## 6-cation-layer α-Ga2O3(11-20) slab (corundum, R-3c) in vacuum, hkl in the 5.0 × 5.0 × 13.4 Å cell setting, 2 H2O/39 Å² adsorbed on each face
one-shot HSE06 on r²SCAN+rVV10 orbitals and geometries results
remark: this method missed its lab check; sensitive to the arrangement of H; the k-mesh can miss a band edge
ionization energy (IE) from the bulk VBM to the mean vacuum level of the two faces: 7.36 eV

## wurtzite AlN with B on 16.7% of the cation sites, (0001) film at +2% biaxial strain, one quasi-random Al40B8N48 cell, single domain
r2SCAN meta-GGA results
remark: not checked against measurements
elastic stiffness coefficient c11 (Voigt notation): 370 GPa
elastic stiffness coefficient c12 (Voigt notation): 119 GPa
elastic stiffness coefficient c13 (Voigt notation): 113 GPa
elastic stiffness coefficient c33 (Voigt notation): 355 GPa
elastic stiffness coefficient c44 (Voigt notation): 128 GPa

## clean tungsten (110) surface, reaction [C4H10O3P]H* + Ru(EtCp)2 → [C4H10O3P]Ru(EtCp)* + EtCpH (Ru(EtCp)2 = bis(ethylcyclopentadienyl)ruthenium) at a full inhibitor layer of butylphosphonic acid (bound by BuPO3H2 → PC4H10O3* + ½ H2; 5.4 per nm²), less one molecule per cell,, cell footprint 1.48 nm², gas pressure set to 10 Pa
transition-state theory on optB88-vdW//r²SCAN+rVV10 results
remark: not checked against measurements; from a constrained structure, not a true saddle; the final products' energy is unknown; the reference layer relaxed to a lower form; with estimated vibrations
log10 of the net rate per site in s⁻¹ at 150 °C, for this reaction in the absence of competing ones: -58.2
log10 of the net rate per site in s⁻¹ at 250 °C, for this reaction in the absence of competing ones: -47.4
log10 of the net rate per site in s⁻¹ at 350 °C, for this reaction in the absence of competing ones: -40.1

## reaction Ta((CH3)3CN)(N(CH3)2)3(NH3)* → Ta((CH3)3CN)(N(CH3)2)3* + NH3* on N-terminated ε-TaN(10-11)
RPBE//rev-vdW-DF2 results
remark: this method puts whole depositions too far uphill
energy of reaction with all species adsorbed separately: -1.78 eV

## tetragonal (P42/nmc) Hf0.5Zr0.5O2 with Er on 6.25% of the cation sites and compensating vacancies on 1.56% of the O sites, clamped to the polar phase's (111) plane at 0% biaxial strain, in its own lowest orientation, one quasi-random Hf15Zr15Er2O63 cell
DFT (PBEsol) results
remark: the same calculation in r2SCAN+rVV10 missed its lab check
mean strain-clamped static permittivity, electronic plus ionic: 45.3
static permittivity normal to the film at fixed strain, with its fourfold axis at about 55° to the film's normal: 43.3
lowest principal static dielectric constant at constant strain: 21.6
intermediate principal component of the static permittivity tensor (clamped): 56.1
largest principal static relative permittivity ε^S: 58.1

## amorphous InGaZnO4 (cooled at 270 K/ps), In atom (bonded to 4 O and 1 H; to 6 O without the defect; 2.36 Å from the defect) at an O vacancy holding one H (charge +1; as H on metal; the missing O was bonded to 2 In, 1 Ga and 1 Zn; nearest metals Ga at 1.8 Å, Zn at 2.2 Å, In at 2.6 Å, In at 2.8 Å and Ga at 3.3 Å)
r2SCAN meta-GGA results
remark: such values missed their lab check, which had only other elements; a learned potential made the glass
¹¹⁵In NQCC (C_Q): -249 MHz
quadrupole asymmetry parameter η: 0.37

## MnP-type NiSi (Pnma), Al on Ni's site next to a vacancy of Ni, in the lowest form on its migration path
r2SCAN meta-GGA results
remark: a rival form or path lies close; not checked against measurements
relaxation volume: 2.3 Å³

## zinc-blende InP, Y-for-In substitution, chemical potentials referenced to the elemental phases
r²SCAN+rVV10 with HSE06 band edges results
remark: not checked against measurements
formation energy for EF in the middle of the band gap: -1.35 eV
stable charge state q at midgap EF: 0.00 e

## a-SiCN:H with 39 at.% H (modeled as Si36N22C28H54), reaction Si-H + HF → Si-F + H2 of one molecule with one Si-H bond, at one 1.47 Å bond picked as typical, with the attacked Si bonded to 1 H and 3 N, and the leaving H to 1 Si, at the transition state
r²SCAN+rVV10 results
remark: the glass is a bond-switching model
partial-Hessian imaginary frequency (remaining host atoms fixed): 758 cm^-1
Si···H separation of the attacked centre and the leaving atom: 1.67 Å
d(Si–F) between the attacked atom and the F from the molecule: 2.13 Å
distance between the attacking molecule's fluorine and the transferring hydrogen: 1.19 Å
separation between the leaving and transferred hydrogen atoms: 0.97 Å

## bare Ru(0001), reaction RuCp2 → C10H9Ru* + H* (by C-H scission; RuCp2 = bis(cyclopentadienyl)ruthenium) at a full inhibitor layer of acetylacetone (enol) (bound by Hacac → C5H7O2* + ½ H2; 2.5 per nm²), less one molecule per cell,, 1.57 nm² cell, gas at 10 Pa
transition-state theory on rev-vdW-DF2//r²SCAN+rVV10 results
remark: not checked against measurements; with estimated vibrations
Arrhenius Ea of the reaction from the adsorbed state at 250 °C: 0.22 eV
lg(k/s⁻¹) for the reaction starting from the adsorbed state, 250 °C: 10.0
log10 of the reverse rate constant in s⁻¹ at 250 °C: 10.3
base-10 logarithm of the reactive sticking coefficient, 250 °C: -1.0

## the reaction RhO(hfac)* → RhO* + hfac* on Rh(111), hfac: hexafluoroacetylacetonate
rev-vdW-DF2 results
remark: this method missed its lab check
forward barrier Ea,fwd, referenced to the adsorbed reactant: 0.76 eV

## amorphous HfO2 on amorphous InGaZn4O7, Zn atom (bonded to 4 O at 1.90 to 2.04 Å; 2.5 Å from the defect's centre; 2.0 Å into the amorphous InGaZn4O7 from the interface) at an O vacancy with added 2 H (charge +2; 0.1 Å into the amorphous InGaZn4O7 from the interface) in a stack
HSE06 ΔSCF results
remark: atoms' shifts narrowly missed their lab check; one small model of the interface; includes a wider rearrangement of the stack
Zn 2p binding energy shift relative to the average inside the defect-free amorphous InGaZn4O7: 0.03 eV

## zinc-blende GaP (F-43m), Au on Ga's site, net spin 3 μB at charge +1 and 2 μB at charge 0
HSE06 hybrid DFT results
remark: the spin is unsure; such values missed their lab check
Franck–Condon relaxation energy in charge state +1 after a vertical transition from charge state 0: 0.16 eV
SHR in charge state +1, from the geometry of charge state 0: 11
effective phonon energy ħΩ in charge state +1, along the +1/0 configuration coordinate: 13 meV
Franck–Condon relaxation energy in charge state 0 after a vertical transition from charge state +1: 0.16 eV
SHR in charge state 0, from the geometry of charge state +1: 11
effective phonon energy ħΩ in charge state 0, along the +1/0 configuration coordinate: 14 meV

## adsorbate-free Mo(110), O atom (bonded to C, and to Mo of the surface) of intact adsorbed tricarbonyl(2,3-dimethylbutadiene)ruthenium, surface concentration Γ = 0.89 nm⁻²
r²SCAN ΔSCF on r²SCAN+rVV10 geometries results
remark: not checked against measurements; at best metastable, as a reacted form is lower
O 1s core-electron binding energy shift (ΔCEBE) relative to O attached to C in an isolated Ru(dmbd)(CO)3 molecule, after adding the adsorbate-free slab's work function: -3.79 eV
initial-state part of the O 1s shift (relative to O bonded to C in gaseous Ru(dmbd)(CO)3, after adding the adsorbate-free surface's work function): -0.68 eV
final-state (screening) part of the O 1s shift (relative to O bonded to C in gaseous Ru(dmbd)(CO)3, after adding the adsorbate-free surface's work function): -3.11 eV

## otherwise H-covered Si(001)-2×1, reaction SiH3CH3(g) → SiH2CH3* + H* (dissociative adsorption) at the two atoms of one dimer (bare Si and bare Si), 2.36 nm² cell
transition-state theory on HSE06-D3(BJ)//r²SCAN+rVV10 results
remark: r2SCAN+rVV10 missed its lab check on barriers
log k (base 10, s⁻¹) referenced to the adsorbed state, T = 800 °C: 10.9
log k (base 10, s⁻¹) referenced to the adsorbed state, T = 1000 °C: 11.0

## a-InGaZnO (In:Ga:Zn = 10:1:1), H atom (of a hydroxyl; nearest O at 1.008 and 1.60 Å; its O has In at 2.13 Å (which has 6 O), In at 2.25 Å (6 O), In at 2.34 Å (6 O)) at interstitial H (charge +1; as a hydroxyl; nearest metals Zn at 2.2 Å, In at 2.6 Å, In at 2.7 Å, In at 2.8 Å and In at 2.9 Å)
HSE06 on r²SCAN geometries results
remark: such values missed their lab check, which had only other elements; a learned potential made the glass
²H NMR quadrupolar coupling parameter C_Q: 0.172 MHz
quadrupole asymmetry parameter η: 0.08

## AuAl (P21/m, no. 11), (110) surface orientation, in-plane transport direction orthogonal to [001], no grain boundaries, purely diffuse surface scattering
r²SCAN + a Boltzmann size-effect model results
remark: not checked against measurements; its bulk resistivity comes from a calculation that missed its lab check
resistivity at 295 K for a film thickness of 5 nm: 40.6 μΩ cm
resistivity at 295 K for a film thickness of 10 nm: 29.0 μΩ cm
resistivity at 295 K for a film thickness of 20 nm: 23.0 μΩ cm

## homogeneous gas-phase protolytic reaction between GeCl4 and HI producing GeCl3I and HCl
r²SCAN-D4//ωB97X-D3(BJ) results
enthalpy of reaction at 298 K: -7.0 kJ/mol

## AlN (P63mc), ordered alloy with Si on 1 of 8 Al sites, wurtzite structure, neutral Al7SiN8 cell of symmetry P3m1, in tension along [0001], other stresses relaxed
r2SCAN meta-GGA results
remark: run without spin, though a magnetic state lies lower at the highest stress
E_strain at tensile strain ε = 13.8%: 173.4 meV per atom
E_strain at tensile strain ε = 15%: 196.0 meV per atom

## α-quartz SiO2 (P3221), Cu on Si's site, charge 0, spin 3/2, about C2 symmetry, nucleus: O with 2 Si at 1.61 to 1.62 Å, 4.23 Å from the atom with the most spin, mean of 2 alike
r²SCAN on HSE06 geometries results
remark: in a test radical the isotropic part was over 25% off the all-electron value
Fermi contact hyperfine coupling a_iso of ¹⁷O: -1.21 MHz
anisotropic part b of the ¹⁷O hyperfine interaction (A∥ = a_iso + 2b): -2.42 MHz

## PtAl2 (Fm-3m, no. 225), 0.2 at.% Al-rich
RPBE + dilute-defect thermodynamics results
remark: the same calculation in r2SCAN missed its lab check on diffusion in compounds
effective activation energy for Al vacancy-mediated diffusion at 300 °C (formation + migration): 3.09 eV
effective activation energy for divacancy-mediated diffusion at 300 °C (formation + migration): 3.81 eV
apparent activation energy for interstitial-mediated diffusion at 300 °C, Al interstitial, formation plus migration: 1.35 eV
apparent activation energy for interstitial-mediated diffusion at 300 °C, Pt interstitial, formation plus migration: 3.71 eV

## the reaction NH2* → NH* + H* on Ir(111) precovered with 7.8 NH per nm², 1.03 nm² cell
r²SCAN+rVV10//rev-vdW-DF2 results
remark: not checked against measurements
energy of reaction with all species adsorbed separately: 0.16 eV

## hafnon (HfSiO4), O monovacancy, μ_tot(q = -1) = 1 μB, μ_tot(q = -2) = 0 μB
HISS + one-dimensional multiphonon theory with HSE06 coupling results
remark: one charge is never the lowest (negative U); the spin is unsure; a lower electronic state was found; the repulsion is overstated; such values missed their lab check badly, and real capture can be far faster
direct multiphonon electron capture cross-section at 300 K, charge state -1: 9.7e-19 cm²

## Si2ON2 (Cmc21), F on O's site, in the growth that favours it most, with chemical potentials relative to the elements of -4.32 eV for F and -4.66 eV for O
r²SCAN with HSE06 band edges results
remark: not checked against measurements
formation energy at the VBM for charge state +1: -1.83 eV
formation energy at the VBM for charge state 0: 2.70 eV
formation energy at the VBM for charge state -1: 5.90 eV
formation energy for EF in the middle of the band gap: 1.48 eV